DFT results

DFT-r2SCAN gives hydrogen interstitial near the heterointerface of an amorphous HfO2 film on amorphous In2O3 (on the a-In2O3 side, 3.2 Å from interface 1, bonds: 1 O at charge +1, 1 In at charge -1) (remark: one site in one model; one charge is only metastable; not converged with the cell's size; the same calculation in HSE06 missed its lab check) a (+1/-1) charge transition level above the VBM of amorphous In2O3 of 2.81 eV.